First-principles data

trigonal Co3AlNi2 (P3m1) | r²SCAN+rVV10 | formation energy per atom -0.05 eV/atom